DFT results

HSE06 gives AlInSr6 (100) [I4/mmm, no. 139] (film 14.3 angstroms in thickness) (remark: doubtful) a density of states N(E) averaged over approximately E_F ± 0.2 eV of 0.617 states/eV per atom. GGA-PBEsol predicts that Nb2Hf2CN2 [Imm2, no. 44] has a density of states N(E) averaged over approximately E_F ± 0.2 eV of 0.390 states/eV per atom. optB88-vdW predicts that the (110) surface of MgTi4Rh5 [P4/mmm] (6.6 Å film) (remark: doubtful) has a density of states N(E) averaged over approximately E_F ± 0.2 eV of 0.550 states/eV per atom. r²SCAN predicts that NiTi2As (010) [P2_1/m, no. 11] (film 5.4 angstroms in thickness) has a density of states N(E) averaged over approximately E_F ± 0.2 eV of 1.215 states/eV per atom. GGA-PBEsol gives the (010) surface of MgZn6Ga2 [Immm] (11.1 Å film) a density of states N(E) averaged over approximately E_F ± 0.2 eV of 0.343 states/eV per atom. OFR2 gives Bi2HgSn2 (001) [P-1, no. 2] (film 23.0 angstroms in thickness) (remark: doubtful) a density of states N(E) averaged over approximately E_F ± 0.2 eV of 0.527 states/eV per atom. LDA gives the (10-10) surface of Ti6CuTe2 [P-62m] (6.1 Å film) a density of states N(E) averaged over approximately E_F ± 0.2 eV of 1.791 states/eV per atom. HSE06 gives Zr4NiZn3 [P4/mmm] a density of states N(E) averaged over approximately E_F ± 0.2 eV of 0.665 states/eV per atom.